First-principles data

BiLiCs2Cl6 (Fm-3m) / r2SCAN+rVV10 / formation energy: -1.94 eV per atom